Calculations on the (111) surface plane of Cu₂O [Pn-3m] (film 4.9 angstroms in thickness) with PBEsol yield a surface energy of 0.91 J/m2. Calculations on the (001) surface plane of TiAu₂ [I4/mmm] (film 8.5 angstroms in thickness) with PBEsol yield a surface energy of 1.93 J/m2. With PBEsol, we obtain for the (100) surface plane of HfWO₄ [Cmmm] (film 13.5 angstroms in thickness) a surface energy of 0.95 J/m2. With PET-OMAD-S (machine-learned potential), we obtain for the (001) surface plane of Ta₂NbSi₆ [C222] (film 19.8 angstroms in thickness) a surface energy of 2.29 J/m2. Calculations on the (110) surface plane of MoGeSi [I4mm] (film 4.6 angstroms in thickness) with revPBE (remark: doubtful: it includes the strain energy of another functional's geometry) yield a surface energy of 1.71 J/m2. As measured, Au (fcc, Fm-3m) has a mean surface energy of 1.4 J/m². Calculations on the (111) surface of Au [Fm-3m] (7.2 Å film) with EAM (force field) yield a surface energy of 1.17 J/m2. Calculations on the (11-20) surface plane of FeMo₂ [P-3m1] (film 10.9 angstroms in thickness) with EAM (force field) yield a surface energy of 2.00 J/m2. Calculations on the (010) surface of GaAl2As2P [Cm] (10.0 Å film) with MS2 (remark: doubtful: it includes the strain energy of another functional's geometry) yield a surface energy of 0.88 J/m2. With PBE+D3(BJ), we obtain for the (11-20) surface plane of ordered Cd₀.₅Hg₀.₅Se₀.₂₅Te₀.₇₅ [R3m] (film 9.3 angstroms in thickness) (remark: doubtful: it includes the strain energy of another functional's geometry) a surface energy of 0.30 J/m2. With PET-OMat-S (machine-learned potential), we obtain for the (11-20) surface plane of CSi₃ [R3m] (film 6.6 angstroms in thickness) a surface energy of 0.91 J/m2. Calculations on the (100) surface plane of Au₃CuSn₄ [C2/m] (film 16.1 angstroms in thickness) with PBEsol+D3(BJ) (remark: doubtful: it includes the strain energy of another functional's geometry) yield a surface energy of 1.55 J/m2. Calculations on the (11-20) surface plane of AuAlTe₂ [R3m] (film 8.9 angstroms in thickness) with vdW-DF-cx (remark: doubtful: it includes the strain energy of another functional's geometry) yield a surface energy of 0.08 J/m2. Calculations on the (11-20) surface plane of LiMoC₂ [R-3m] (film 9.2 angstroms in thickness) with PET-OMAD-S (machine-learned potential) yield a surface energy of 1.35 J/m2. With PET-MAD-S 1.6 (machine-learned potential), we obtain for the (001) surface plane of orthorhombic BaCl₂ (film 14.0 angstroms in thickness) a surface energy of 0.32 J/m2. Calculations on the (10-10) surface plane of MgSiN₂ [R-3m] (film 6.5 angstroms in thickness) with PBEsol yield a surface energy of 3.52 J/m2. With PBE+D3(BJ), we obtain for the (100) surface plane of ordered AlP₀.₈As₀.₂ [I-4] (film 17.4 angstroms in thickness) (remark: doubtful: it includes the strain energy of another functional's geometry) a surface energy of 1.72 J/m2. With PET-OMAD-S (machine-learned potential), we obtain for the (100) surface plane of Zr₃Ta₂C₅ [R-3m] (film 8.4 angstroms in thickness) a surface energy of 4.33 J/m2. Calculations on the (010) surface plane of ordered Sn₀.₄Ge₀.₆Se₀.₄Te₀.₆ [Cm] (film 8.3 angstroms in thickness) with PBE (remark: doubtful: it includes the strain energy of another functional's geometry) yield a surface energy of 0.11 J/m2. With PBEsol, we obtain for the (11-20) surface of CuPt-ordered InGaP2 [R3m] (6.0 Å film) a surface energy of 0.81 J/m2. With PBEsol, we obtain for the (11-20) surface plane of HfZrCN [R3m] (film 4.9 angstroms in thickness) a surface energy of 3.50 J/m2. With MACE-MPA-0 (machine-learned potential), we obtain for the (010) surface plane of BaScGa₈ [C2/m] (film 9.2 angstroms in thickness) a surface energy of 0.49 J/m2. Calculations on the (001) surface plane of rock-salt TiN [Fm-3m] (film 10.4 angstroms in thickness) with PET-OMat-S (machine-learned potential) yield a surface energy of 1.13 J/m2. Calculations on the (11-20) surface plane of NiCu [P-6m2] (film 7.4 angstroms in thickness) with PBEsol yield a surface energy of 2.32 J/m2. With r2SCAN, we obtain for the (010) surface plane of ordered Sn₀.₈Ge₀.₂S₀.₆Te₀.₄ [R3m] (film 8.3 angstroms in thickness) (remark: doubtful: it includes the strain energy of another functional's geometry) a surface energy of 0.07 J/m2. With PET-OMAD-S (machine-learned potential), we obtain for the (110) surface of Cs2NiF6 [Fm-3m] (12.5 Å film) a surface energy of 0.15 J/m2. With PBEsol, we obtain for the (11-20) surface plane of CdAg [P-6m2] (film 7.5 angstroms in thickness) a surface energy of 0.92 J/m2. Calculations on the (001) surface of rock-salt HfN [Fm-3m] (11.4 Å film) with PBEsol (remark: doubtful: it includes the strain energy of another functional's geometry) yield a surface energy of 1.68 J/m2. With PBE+D3(BJ), we obtain for the (001) surface of AuIn4 [Ccce] (6.4 Å film) (remark: doubtful: it includes the strain energy of another functional's geometry) a surface energy of 0.85 J/m2. Calculations on the (010) surface plane of ordered In₀.₅Ga₀.₅Sb [Cm] (film 8.6 angstroms in thickness) with PBE+D4 (remark: doubtful: it includes the strain energy of another functional's geometry) yield a surface energy of 0.65 J/m2. Calculations on the (100) surface plane of Si₂CN₄ [Aea2] (film 11.0 angstroms in thickness) with LDA (remark: doubtful: it includes the strain energy of another functional's geometry) yield a surface energy of 1.50 J/m2. In experiments on SiO2 (phase not stated), the mean surface energy is 0.287 J/m². With PBEsol, we obtain for the (110) surface plane of orthorhombic tridymite (SiO₂) [C222₁] (film 4.4 angstroms in thickness) a surface energy of 0.57 J/m2. Calculations on the (010) surface plane of o-HfO₂ [Pca2₁] (film 5.0 angstroms in thickness) with r2SCAN yield a surface energy of 1.95 J/m2.